compound & symmetry & functional & E$_{form}$ [eV/atom] \\
\hline
Li$_{2}$SrP$_{2}$ & I4/mmm & r²SCAN & -1.0 \\
ZrTaS$_{4}$ & P2/m & r²SCAN+D4 & -1.5 \\
ZnZrN$_{2}$ & Pna2$_{1}$ & r²SCAN+rVV10 & -1.1 \\
Tl$_{4}$Nb$_{4}$O$_{13}$ & Pmma & r²SCAN+rVV10 & -2.3 \\
ErNiAl$_{4}$ & Cmcm & r²SCAN & -0.6 \\
CuTaF$_{6}$ & R-3 & r²SCAN+rVV10 & -2.9 \\
Mn4FeAl5 & P4/mmm & r²SCAN & -0.3 \\
Cs$_{2}$Li$_{2}$ZrS$_{4}$ & C222 & r²SCAN+rVV10 & -1.6 \\
InAl$_{31}$Si$_{16}$Te$_{16}$ & P2 & HSEsol & -0.2 \\
NiRh$_{8}$ & I4/mmm & r²SCAN & 0.0 \\
Ra3LaO4 & C2/m & r²SCAN & -2.7 \\
Bi2Mg4O9 & P-3c1 & r²SCAN & -2.0 \\